Simulation summary

CO2 adsorbed on Mo(111)
functional: rev-vdW-DF2
d_min(O–Mo), adsorbate O to surface Mo: 2.08 angstrom
d_min(C–Mo), adsorbate C to surface Mo: 2.16 angstrom
d(O–C) in the adsorbate: 1.30 angstrom